Calculations on an In atom (with a share of the trapped electrons; neighbours O at 2.08, 2.19 and 2.24 Å; nearest metal Zn at 2.59 Å; 1.79 Å from the defect) at an O vacancy (charge 0; the missing O was bonded to 2 In and 1 Zn; nearest metals In at 1.8 Å, Zn at 2.2 Å, In at 2.5 Å, Ga at 3.3 Å and In at 3.6 Å) in amorphous InGaZnO$_{4}$ with a low mass density of 4.75 g cm⁻³ with DFT-r2SCAN (remark: a learned potential made the glass; includes a lasting rearrangement of the glass) yield a gain of s electrons in the atom's sphere (relative to the same atom without the defect) of 0.19.